## tetragonal LaOSbZn(100) [No. 129], 6.3 Å thick layer
optB88-vdW results
calculated band gap E<sub>g</sub>: 0.28 eV

## cubic ordered Ta<sub>0.75</sub>Nb<sub>0.25</sub> [No. 225], Li-for-Ta substitution (next to 4 Nb and 4 Ta), 1/24 substitution
optB88-vdW results
electronic DOS in a window of about ±0.4 eV centered on the Fermi energy: 1.243 states/eV per atom

## hexagonal C<sub>2</sub>NbSi(10-10) [No. 186], 13.7 Å thick layer
DFT (LDA) results
electronic DOS in a window of about ±0.2 eV centered on the Fermi energy: 0.416 states/eV per atom

## rhombohedral Li<sub>2</sub>NbO<sub>6</sub>Sb(11-20) [No. 148], 10.4 Å thick layer
HSE06@PBE results
calculated band gap E<sub>g</sub>: 3.93 eV

## tetragonal tin lead oxide SnPbO<sub>2</sub> [No. 99]
r2SCAN+rVV10 results
calculated band gap E<sub>g</sub>: 0.74 eV

## Al3InAsSb3 [R3m], (11-20) surface, 4.3 Å film
PBEsol+D3(BJ) results
IP: 4.29 eV

## monoclinic ordered Ge<sub>0.7</sub>Si<sub>0.3</sub> [No. 8], neutral Ge-site vacancy (site 3 of 4), Ge-rich limit, 30-atom supercell
DFT-PBEsol results
remark: doubtful
formation enthalpy: 2.67 eV

## monoclinic GeSiTi(001) [No. 15], 4.3 Å thick layer
vdW-DF2 results
remark: doubtful: it includes the strain energy of another functional's geometry
E<sub>surf</sub>: 1.10 J/m2

## rhombohedral cobalt(III) fluoride [No. 167]
PBE+U results
remark: not the ground state
electronic DOS in a window of about ±0.2 eV centered on the Fermi energy: 0.688 states/eV per atom
spin polarization near the Fermi level: -91.38 %
highest spin magnetic moment among all atomic sites: 3.202 μB
experiment: ordered moment = 4.4 μB (for Co, 4.2 K)

## tetragonal tantalum arsenide Ta<sub>5</sub>As<sub>4</sub> [No. 87]
DFT-r2SCAN results
calculated band gap E<sub>g</sub>: 0.00 eV

## monoclinic ordered Al<sub>0.5</sub>Ga<sub>0.5</sub>P<sub>0.25</sub>As<sub>0.5</sub>Sb<sub>0.25</sub> [No. 3]
DFT-r2SCAN results
calculated band gap E<sub>g</sub>: 0.83 eV

## Eu3Sb5O12 [I-43m]
DFT-HSE06 results
remark: doubtful
calculated widest band gap in the vicinity of the Fermi level: 2.156 eV